{"compound": "polar orthorhombic (Pca21) Hf0.5Zr0.5O2 with Sc on 6.25% of the cation sites and compensating vacancies on 1.56% of the O sites", "system": "(111) film at -1% biaxial strain, one quasi-random Hf15Zr15Sc2O63 cell", "method": "r²SCAN", "remark": "not checked against measurements", "a [Å]": 5.228, "cell parameter b [Å]": 5.030, "lattice parameter c [Å]": 5.081}